DFT results

Crystal & Case & Functional & Remark & Base-10 logarithm of the reaction probability per incident gas molecule at 300 °C, if not blocked by the layer \\
\hline
reaction Rh(acac)3* → Rh(CH3C(O)CHC(CH2)O)(acac)2* + H* on Rh(111) precovered with 0.6 acac per nm² & 1.57 nm² cell, acac: acetylacetonate & harmonic transition-state theory on rev-vdW-DF2 & this method missed its lab check on clean surfaces' barriers; any barrier to entering the layer is left out; may be too fast, as any rise to the separated fragments isn't counted & 0.0 \\